Calculated properties

* rock-salt NaCl (space group Fm-3m), on the lattice of AgCl: PBE0@PBE computed direct gap Eg,dir 7.402 eV [observed: unstrained NaCl (Fm-3m): band gap = 8.9 eV]
* ordered AlAs0.5Sb0.5 (space group R3m), +1% (11-20) biaxial strain: PBE0 computed direct gap Eg,dir 1.590 eV